Calculated properties

With r2SCAN, we obtain for C4 Ca3 Rh1 (310) (space group C2/m) a surface energy of 0.98 J/m2.
Calculations on Ru1 Sn2 Tm2 (space group C2/m) with r²SCAN+rVV10 (remark: 4f levels left out) yield a computed band gap of 0.00 eV.
With r²SCAN+rVV10, we obtain for As1 Se3 Te1 (001) (space group P21/m) a work function of 5.20 eV.
With r2SCAN, we obtain for Ir1 Mn2 (111) (space group Cmmm) a surface energy of 2.32 J/m2.
Calculations on Pa2Os (space group I4/mcm) with the RPA on formation and cohesion (on r²SCAN's orbitals) yield a formation energy by the RPA of -0.37 eV per atom.
Calculations on 2H-YCuO2 (space group P63/mmc) with r2SCAN yield a lattice thermal conductivity along a at 300 K by the Boltzmann equation in r2SCAN of 19.79 W/(m K), a lattice thermal conductivity along b at 300 K by the Boltzmann equation in r2SCAN of 19.79 W/(m K), a lattice thermal conductivity along c at 300 K by the Boltzmann equation in r2SCAN of 27.86 W/(m K), a free path beyond which half of the heat is carried at 300 K by the Boltzmann equation in r2SCAN of 186.3 nm, a mean lattice thermal conductivity with one isotope of each element at 300 K by the Boltzmann equation in r2SCAN of 22.86 W/(m K) and a share of the heat-carrying phonons' scattering that is by four-phonon collisions at 300 K by the Boltzmann equation in r2SCAN of 14.0 %.
With r2SCAN, we obtain for ZnIn (space group Cmcm) (spin-orbit: if heavy) a phonon-limited resistivity at 300 K along the best direction in r2SCAN, with any correction for spin-orbit coupling of 9.35 μΩ cm, a ratio of the highest to the lowest resistivity by direction in r2SCAN, with any correction for spin-orbit coupling of 1.35, a phonon-limited resistivity at 77 K by Ziman's formula in r2SCAN, with any correction for spin-orbit coupling of 2.29 μΩ cm, a rise of the phonon-limited resistivity with temperature at 300 K in r2SCAN, with any correction for spin-orbit coupling of 0.341 % per K, a Drude lifetime of the electrons at 300 K of 6.33 fs and a plasma energy in r2SCAN of 8.66 eV.
With r2SCAN, we obtain for Ba1 Co1 N2 Sr1 (space group C2/m) a shear modulus of 20 GPa and a Young's modulus of 52 GPa.
Calculations on B2 ScZn (space group Pm-3m) with r2SCAN yield a shear modulus of 51 GPa and a Young's modulus of 127 GPa.
With r2SCAN, we obtain for Cu1 Ir2 Sc3 (space group P-3m1) a ratio of the second-greatest to the greatest of the three principal plasma energies of 0.95, a share of sunlight that a flat surface absorbs of 42 %, a transmittance of daylight through a film 10 nm thick of 36 %, a plasmonic quality −ε1/ε2 at 633 nm of 0.47, a reflectance at 633 nm of 58 % and a contrast of the reflectance between polarisations at 633 nm of 1 points.
Calculations on S2 Sc3 Si1 (space group Immm) with PBEsol yield a net moment of 0.00 μB/atom.
With PBEsol, we obtain for Ti6In2O (space group C2/m) a net moment of 0.00 μB/atom.
Calculations on Fe7 N2 Pt1 (110) (space group Fm-3m) with r2SCAN yield a surface energy of 2.13 J/m2.
With Kwant, on bands from HSE06 with spin-orbit coupling, we obtain for chalcopyrite magnesium germanium diphosphide a peak forward tunnelling current of -5.5 log₁₀ of A/cm², a tunnelling resistance at zero bias of 3.7 log₁₀ of Ω cm² and a tunnelling current at a reverse bias of 0.3 V of -2.74 log₁₀ of A/cm².
With r²SCAN+rVV10, we obtain for Rb2 S2 Te1 Ti1 (001) (space group Cmcm) a surface energy of 0.33 J/m2.
With r2SCAN, we obtain for the (001) surface of Au2O3 (gold sesquioxide) (space group Fdd2) (remark: may be polar) a surface energy of 0.96 J/m2.
Calculations on ScHfN (space group P3m1) with r2SCAN yield a bulk modulus of 139 GPa.
With HSE06, we obtain for Ag1 O2 Sr1 (space group C2/m) an electronic permittivity of 5.84, a lowest optical vibration at Γ of 71 cm⁻¹ and a highest vibration at Γ, with the longitudinal shift of 602 cm⁻¹.
Calculations on C1 P1 Ru2 Y1 (space group Cmcm) with r2SCAN yield a volume of 14.6 Å³/atom.
With HSE06+D3, we obtain for gamma-selenious anhydride (space group Pmc21) a computed least direct gap of 5.50 eV, a density of 4.38 g/cm³ and an energy above competing phases of 9 meV/atom. Measurements on SeO2 (downeyite, P42/mbc) find a density of 4.161 g/cm³ (X-ray).
Calculations on FeSbSe (space group P21/c) with HSE06 yield a computed band gap of 1.18 eV.
With HSE06, we obtain for Ag1 F6 Pb1 (space group P-1) (remark: without scattering by spins) a lattice thermal conductivity along a at 300 K by the Boltzmann equation in HSE06 of 1.14 W/(m K), a lattice thermal conductivity along b at 300 K by the Boltzmann equation in HSE06 of 1.61 W/(m K), a lattice thermal conductivity along c at 300 K by the Boltzmann equation in HSE06 of 1.96 W/(m K), a mean lattice thermal conductivity with one isotope of each element at 300 K by the Boltzmann equation in HSE06 of 1.46 W/(m K) and a lattice thermal conductivity in its best direction at 300 K by the Boltzmann equation in HSE06 of 1.96 W/(m K).
Calculations on Ca4 Hf1 N4 (space group P-1) with HSE06 yield a computed band gap of 2.14 eV.
With r²SCAN+rVV10, we obtain for Ga2 Ge1 Te1 (113) (space group P-4m2) a surface energy of 0.78 J/m2.